Simulation summary

Calculations on a free-standing (-101) film of 8 cation layers cut from monoclinic (P21/c) ZrO2 (with 1 × (O replaced by NH) on each face per 35 Å² cell) with LDA on r²SCAN+rVV10 geometries (remark: not checked against measurements; sensitive to the arrangement of H) yield a size of the vacuum-level shift from one face to the other of 0.00 eV.

With LDA on r²SCAN+rVV10 geometries, we obtain for a substrate-free HfO₂ film 5 cation layers thick, cut parallel to the (211) plane of the antipolar Pbca crystal (orientation given for a 10.0 × 5.2 × 5.0 Å bulk cell, each surface carrying 4 adsorbed H₂O per 89 Å²) (remark: not checked against measurements; sensitive to the arrangement of H) a size of the vacuum-level shift from one face to the other of 0.20 eV.

With LDA on r²SCAN+rVV10 geometries, we obtain for a free-standing TiO₂(101) thin film (rutile, P42/mnm, 6 cation layers) (cell: 2×1, cell area: 50 Å², HF uptake: 5 per face per cell) (remark: not checked against measurements; some molecules are loosely bound and turn easily; sensitive to the arrangement of H) a size of the vacuum-level shift from one face to the other of 0.00 eV.

Calculations on a free-standing (001) film of 6 cation layers cut from monoclinic (P21/c) Hf0.5Zr0.5O2 (Hf and Zr in alternate planes, with 2 HCl taken up on each face per 27 Å² cell) with r²SCAN on r²SCAN+rVV10 geometries (remark: not checked against measurements; sensitive to the arrangement of H) yield a size of the vacuum-level shift from one face to the other of 0.16 eV.

Calculations on an isolated slab of 8 cation layers cleaved from bulk α-Ga₂O₃ (corundum, R3̄c) along the (011̄2) plane (orientation given for a 5.0 × 5.0 × 13.4 Å bulk cell, each surface carrying 1 adsorbed H₂O per 27 Å²) with LDA on r²SCAN+rVV10 geometries (remark: not checked against measurements; sensitive to the arrangement of H) yield a size of the vacuum-level shift from one face to the other of 0.00 eV.

With PBEsol on r²SCAN+rVV10 geometries, we obtain for a free-standing (10-10) film of 12 cation layers cut from α (corundum, R-3c) Al2O3 (indexed on a 4.8 × 4.8 × 13.0 Å cell, with 3 H2O taken up on each face per 62 Å² cell) (remark: not checked against measurements; sensitive to the arrangement of H) a size of the vacuum-level shift from one face to the other of 0.00 eV.

With r²SCAN+rVV10, we obtain for a free-standing (101) film of 6 cation layers cut from rutile (P42/mnm) GeO2 (2×1 cell, with 2 H2O taken up on each face per 46 Å² cell) (remark: not checked against measurements; sensitive to the arrangement of H) a size of the vacuum-level shift from one face to the other of 0.00 eV and a ΔIP vs. bare film (bulk VBM reference, mean of both surfaces) of -0.47 eV.

With r²SCAN+rVV10, we obtain for a free-standing (01-11) film of 6 cation layers cut from hexagonal (P-3m1) La2O3 (indexed on a 3.9 × 3.9 × 6.1 Å cell, 2×1 cell, with 3 × (O replaced by NH) on each face per 55 Å² cell) (remark: not checked against measurements; sensitive to the arrangement of H) a size of the vacuum-level shift from one face to the other of 0.00 eV and a ΔIP vs. bare film (bulk VBM reference, mean of both surfaces) of -0.07 eV.

Calculations on a (112̄0) slab in vacuum with 10 cation layers cleaved from bulk wurtzite GaN (space group P6_3mc) (adsorbate density 4 H₂O/29 Å² on each face) with PBEsol on r²SCAN+rVV10 geometries (remark: not checked against measurements; some molecules are loosely bound and turn easily; sensitive to the arrangement of H) yield a size of the vacuum-level shift from one face to the other of 0.01 eV.